DFT results

Crystal & Space group & System & Theory & Remark & Result \\
\hline
chalcopyrite CuGaS2 & I-42d & - & MACE-MPA-0 (machine-learned potential) & - & lowest ω_opt(Γ) (< 0 if imaginary) 79.85 cm⁻¹ \\
Y₂RuAgC & P4/mmm, tetragonal & - & HISS & - & lowest ω_opt(Γ) (< 0 if imaginary) 53.60 cm⁻¹ \\
YFeB₂O₆ & R3̄, rhombohedral & - & HSE06 & not the ground state & lowest ω_opt(Γ) (< 0 if imaginary) 146.5 cm⁻¹ \\
Mg₂AsP₇ & P1, triclinic & +1% biaxial strain in the (001) plane & r2SCAN & - & lowest ω_opt(Γ) (< 0 if imaginary) 106.0 cm⁻¹ \\
Tl₃SCl & C2/m, monoclinic & - & r²SCAN+rVV10 & - & lowest ω_opt(Γ) (< 0 if imaginary) 19.23 cm⁻¹ \\
AgBC₄N₄ & P4̄3m, cubic & -1% uniaxial strain along [001] & PBEsol & - & lowest ω_opt(Γ) (< 0 if imaginary) 53.51 cm⁻¹; average ε∞ 2.634; direction-averaged n(0) 1.623; birefringence Δn (ne − no) -0.007 \\
Cs2K2Mg4SbAs3 & I4mm & -0.75% biaxial strain in the (001) plane & PET-OMAD-S (machine-learned potential) & - & lowest ω_opt(Γ) (< 0 if imaginary) 51.70 cm⁻¹ \\
Pd₄Ga & Cmmm, orthorhombic & - & PBEsol & - & lowest ω_opt(Γ) (< 0 if imaginary) 111.4 cm⁻¹ \\
K₂CdSnS₄ & C2, monoclinic & - & r²SCAN+D3(BJ)-ATM & - & lowest ω_opt(Γ) (< 0 if imaginary) 61.66 cm⁻¹; average ε∞ 4.267; direction-averaged n(0) 2.066 \\
CaHfSb₂ & R3m, rhombohedral & on the lattice of CaTiSb2 & r2SCAN & - & lowest ω_opt(Γ) (< 0 if imaginary) 115.9 cm⁻¹ \\
YTiAl & P4/nmm, tetragonal & - & MACE-MPA-0 (machine-learned potential) & - & lowest ω_opt(Γ) (< 0 if imaginary) 98.47 cm⁻¹ \\
SbNO & Cc, monoclinic & - & PBEsol & - & lowest ω_opt(Γ) (< 0 if imaginary) 128.9 cm⁻¹; average ε∞ 4.372; direction-averaged n(0) 2.091 \\
gamma-InSe & - & -1.2% biaxial strain in the (0001) plane & r²SCAN+D3(BJ) & - & lowest ω_opt(Γ) (< 0 if imaginary) 40.57 cm⁻¹ \\
ZrPt₂Se₆ & P3̄m1, trigonal & - & HSE06+D3(BJ) & - & lowest ω_opt(Γ) (< 0 if imaginary) 35.10 cm⁻¹ \\
Ti₄ZnInO₂ & P6̄m2, hexagonal & +2.4% biaxial strain in the (10-10) plane & HSE06 & - & lowest ω_opt(Γ) (< 0 if imaginary) 65.47 cm⁻¹ \\
TaRhNi4 & F-43m & - & SevenNet-0 (machine-learned potential) & - & lowest ω_opt(Γ) (< 0 if imaginary) -27.89 cm⁻¹ \\